{"formula": "VNb2Ta3C6", "sg": "C2/m, no. 12", "case": "Vac(C)⁰ defect (site 2 of 2), relative to the pure elements, supercell of 36 atoms", "xc": "TM", "remark": "doubtful: it includes the strain energy of another functional's geometry", "defect formation energy [eV]": 0.5}
{"formula": "Ga3Al2N4P", "sg": "Cm", "case": "neutral P-on-Ga antisite (site 3 of 3), 30-atom cell, from the pure elements", "xc": "PBEsol", "defect formation energy [eV]": 2.4}
{"formula": "CaMg2Au2", "sg": "P4/mmm", "case": "neutral Ca vacancy, 30-atom cell, from the pure elements", "xc": "optPBE-vdW", "remark": "doubtful: it includes the strain energy of another functional's geometry", "defect formation energy [eV]": 2.8}
{"formula": "Ru2Mo2CN", "sg": "Pm, no. 6", "case": "N(Ru)⁰ defect (next to 2 C and 1 N), relative to the pure elements, supercell of 36 atoms", "xc": "MACE-MPA-0 (machine-learned potential)", "defect formation energy [eV]": 0.9}
{"formula": "ZnRhSr2", "sg": "R3m, no. 160", "case": "V(Sr)⁰ defect (site 2 of 2), relative to the pure elements, supercell of 28 atoms", "xc": "HSE06", "remark": "doubtful: it includes the strain energy of another functional's geometry", "defect formation energy [eV]": 2.0}
{"formula": "ZrTi3NbN5", "sg": "R3m", "case": "neutral Ti vacancy (site 3 of 3), 40-atom cell, from the pure elements", "xc": "PET-MAD-S 1.6 (machine-learned potential)", "remark": "doubtful: the cells may differ in a second way, such as a distortion that only some of them made, so their differences needn't come from the stated change", "defect formation energy [eV]": 2.8}
{"formula": "Y2CI2", "sg": "P-3m1, no. 164", "case": "V(I)⁰ defect, relative to the pure elements, supercell of 45 atoms", "xc": "r2SCAN+D3(BJ)", "defect formation energy [eV]": 2.8}
{"formula": "Ca3Cu4", "sg": "R-3", "case": "neutral Ca interstitial, 28-atom cell, Cu-rich", "xc": "r2SCAN", "remark": "doubtful: it includes the strain energy of another functional's geometry", "defect formation energy [eV]": 0.9}
{"formula": "AlCa3Na3Sb4", "sg": "P63mc, no. 186", "case": "H(i)⁰ defect, relative to the pure elements, supercell of 44 atoms", "xc": "LDA", "remark": "doubtful: it includes the strain energy of another functional's geometry", "defect formation energy [eV]": 0.8}
{"formula": "Ba2SrMg", "sg": "P4mm", "case": "neutral Ba vacancy (12-fold site), 32-atom cell, from the pure elements", "xc": "rVV10", "remark": "doubtful: it includes the strain energy of another functional's geometry", "defect formation energy [eV]": 1.0}
{"formula": "Pb4SSe3", "sg": "Pmm2", "case": "neutral Se interstitial, 32-atom cell, from the pure elements", "xc": "HSE06", "remark": "doubtful: it includes the strain energy of another functional's geometry", "defect formation energy [eV]": 1.9}
{"formula": "Al4Co2Ru3Nb", "sg": "P4mm, no. 99", "case": "V(Ru)⁰ defect (next to 8 Al, 2 Co and 4 Ru), relative to the pure elements, supercell of 40 atoms", "xc": "HSE06", "remark": "doubtful: it includes the strain energy of another functional's geometry", "defect formation energy [eV]": 2.1}
{"formula": "HgRb2C4N4", "sg": "I41/amd, no. 141", "case": "O(i)⁰ defect, relative to the pure elements, supercell of 44 atoms", "xc": "PBEsol+D3(BJ)", "remark": "doubtful: it includes the strain energy of another functional's geometry", "defect formation energy [eV]": 2.6}
{"formula": "Al5Rh6Ti", "sg": "Cmmm, no. 65", "case": "V(Rh)⁰ defect (next to 7 Al and 1 Ti), relative to the pure elements, supercell of 36 atoms", "xc": "r2SCAN-L", "remark": "doubtful: it includes the strain energy of another functional's geometry", "defect formation energy [eV]": 1.7}
{"formula": "Pb4Sn3Te7", "sg": "P-1", "case": "neutral O interstitial, 28-atom cell, from the pure elements", "xc": "HSE06", "remark": "doubtful: it includes the strain energy of another functional's geometry", "defect formation energy [eV]": 0.1}
{"formula": "digallium pentatelluride", "sg": "C2/m, no. 12", "case": "V(Ga)⁰ defect, tellurium-rich, 35 atoms/cell", "xc": "HSE06+D3(BJ)", "remark": "doubtful: it includes the strain energy of another functional's geometry", "defect formation energy [eV]": 2.0}